CuCaF6 (R-3), neutral H interstitial defect (H_i), 32-atom cell, μ_i = μ_i(pure element) | PBEsol | formation energy: -2.68 eV
Sc2Ni6Si, (0001) film, about 11 Å thick (on the ordered crystal's own axes), with Pt for the outermost Ni | PBEsol | density of states N(E) averaged over approximately E_F ± 0.2 eV: 0.460 states/eV per atom